Simulation summary

crystal; case; method; remark; result
H interstitial in amorphous In-Al-Zn-O (In:Al:Zn = 3:1:2); average of 3 sites, each surrounded by 1 In + 1 Zn; HSE06; "a learned potential made the glass; not checked against measurements; in r2SCAN it would probably ionise first at some sites; a larger cell would probably lower r2SCAN's barrier at most sites"; lowest Eb, metal-bound H → OH, single hop, charge -1 0.81 eV
H_i in a-In-Al-O (In:Al = 2:1); mean value over the sites; HSE06 (relaxed in HSE06); "a learned potential made the glass; not checked against measurements"; minimum single-hop proton migration barrier to another O, q = +1 0.68 eV
interstitial O in amorphous In-Ga-Zn oxide (In:Ga:Zn = 1:3:2); mean over sites; DD-PBE0; "a learned potential made the glass; not checked against measurements; it may sooner change its charge at most sites; a lower hop is often missed"; lowest single-hop barrier (charge 0, the O-O bond passes to another pair of O) 1.55 eV
interstitially incorporated H in amorphous In–Ga–Sn–Zn–O (atomic ratio In:Ga:Sn:Zn = 2:1:1:2); site-averaged (n = 3), hydroxyl O bound to 2 In and 1 Zn; HSE06; "a learned potential made the glass; not checked against measurements"; minimum single-hop proton migration barrier to another O, q = +1 0.68 eV
substitutional Cl at the O site in amorphous In₂O₃; mean value over the sites; HSE06; "a learned potential made the glass; not checked against measurements; a lower hop is often missed; one hop doesn't show how mobile it is"; minimum Ea for a single Cl hop (q = +1) 1.11 eV
O interstitial in amorphous In-Ga-Zn-O (In:Ga:Zn = 1:3:6); mean value over the sites; r2SCAN; "a learned potential made the glass; not checked against measurements; it may sooner change its charge at most sites; a lower hop is often missed"; lowest single-hop barrier (charge 0, the O-O bond passes to another pair of O) 1.01 eV